Computed values

## CsGdMo₂O₈ (No. 13)
r²SCAN results
average net Bader charge per Cs atom: 0.92 e
average net Bader charge per Gd atom: 2.27 e
average net Bader charge per Mo atom: 2.74 e
average net Bader charge per O atom: -1.08 e

## PtSnTe (P213)
r²SCAN results
average net Bader charge per Pt atom: -0.82 e
average net Bader charge per Sn atom: 0.87 e
average net Bader charge per Te atom: -0.05 e

## C8H12N2S2Zn2 (Cmc21)
r2SCAN+rVV10 results
average net Bader charge per N atom: -1.16 e
average net Bader charge per H atom: 0.17 e
average net Bader charge per Zn atom: 0.99 e
average net Bader charge per C atom: 0.05 e
average net Bader charge per S atom: -1.04 e

## Ti2Fe21B6 (Fm-3m)
r²SCAN results
average net Bader charge per Ti atom: 1.34 e
average net Bader charge per Fe atom: 0.14 e
average net Bader charge per B atom: -0.93 e

## Fr2ScInF6 (Fm-3m)
r²SCAN results
average net Bader charge per Fr atom: 0.92 e
average net Bader charge per Sc atom: 2.22 e
average net Bader charge per In atom: 0.95 e
average net Bader charge per F atom: -0.84 e

## La₃ScSb₄ (No. 13)
r2SCAN+rVV10 results
average net Bader charge per La atom: 1.57 e
average net Bader charge per Sc atom: 1.62 e
average net Bader charge per Sb atom: -1.59 e

## Tl₂GaF₅ (No. 63)
r²SCAN results
average net Bader charge per Tl atom: 0.89 e
average net Bader charge per Ga atom: 2.18 e
average net Bader charge per F atom: -0.79 e

## Rh₂ZnAl (No. 225)
r²SCAN results
average net Bader charge per Rh atom: -1.24 e
average net Bader charge per Zn atom: 0.47 e
average net Bader charge per Al atom: 2.02 e

## LaSCl (P21/c)
r2SCAN+rVV10 results
average net Bader charge per La atom: 2.00 e
average net Bader charge per S atom: -1.24 e
average net Bader charge per Cl atom: -0.76 e

## FeTaO₄ (No. 60)
r2SCAN+U results
average net Bader charge per Fe atom: 1.99 e
average net Bader charge per Ta atom: 3.03 e
average net Bader charge per O atom: -1.25 e

## Rb2GeF6 (P-3m1)
r²SCAN results
average net Bader charge per Rb atom: 0.93 e
average net Bader charge per Ge atom: 2.78 e
average net Bader charge per F atom: -0.77 e

## Na₂PdC₂ (No. 164)
r²SCAN results
average net Bader charge per Na atom: 0.84 e
average net Bader charge per Pd atom: -0.31 e
average net Bader charge per C atom: -0.68 e